Pd3Pt2Cu in P4/mmm | r²SCAN | shortest Pd–Cu bond length: 2.61 Å | shortest Pd–Pd distance: 2.76 Å | shortest Pt–Pt distance: 2.76 Å
Hf₃NiS₆ in No. 148 | r²SCAN | shortest Ni–S bond length: 2.45 Å | shortest Hf–S bond length: 2.53 Å
Cs in Fm-3m | r²SCAN | shortest Cs–Cs distance: 5.60 Å
Mg6NiPd5 in Cmmm | r²SCAN | shortest Mg–Pd bond length: 2.68 Å | shortest Mg–Ni bond length: 2.69 Å